Li3OF in Pm-3m; r2SCAN meta-GGA; incompressibility: 74 GPa